Calculated properties

r2SCAN+rVV10 gives K2PtSiTe4 (I4/mcm) a volume of 31 A^3/atom.
DFT (r2SCAN) gives Sr$_3$LaRu$_2$Ta$_2$O$_{12}$ (No. 2) a volume of 13 A^3/atom.
r2SCAN+rVV10 gives Ta$_7$Se$_2$S (No. 12) a volume of 18 A^3/atom.
DFT (r2SCAN) gives Cs2PbW3O12 (P-3c1) a volume of 23 A^3/atom.
hybrid DFT (HSE06) predicts that Ag15CuBe8Ge8O32 (C2) has a volume of 12 A^3/atom.
DFT (r2SCAN) predicts that W$_2$Tc$_6$ZnSi$_{15}$ (No. 107) has a volume of 13 A^3/atom.
OFR2 gives IrPt$_{14}$CuSi$_8$ (No. 111) a volume of 15 A^3/atom.
DFT (r2SCAN) gives L12 Fe3Al (Pm-3m) a volume of 12 A^3/atom.
r2SCAN+rVV10 gives LiSr4BiTe3 (Pmmn) a volume of 35 A^3/atom.
DFT (r2SCAN) predicts that Bi$_4$HgW$_3$O$_{16}$ (No. 9) has a volume of 14 A^3/atom.
DFT (r2SCAN) predicts that Zn10Sn3O13 (P-3m1) has a volume of 15 A^3/atom.
PBE0 predicts that Cs$_3$K$_2$Sr$_2$Ta$_2$O$_8$F$_3$ (No. 14) has a volume of 24 A^3/atom.
DFT (r2SCAN) predicts that Ni$_2$CuZn (No. 51) has a volume of 11 A^3/atom.
DFT (r2SCAN) gives Sc$_2$Co$_2$NiSi (No. 63) a volume of 14 A^3/atom.
DFT (r2SCAN) gives Ta$_2$SiB$_2$ (No. 59) a volume of 11 A^3/atom.
HSE06+D3 predicts that Ge$_3$Se$_5$F$_2$ (No. 20) has a volume of 23 A^3/atom.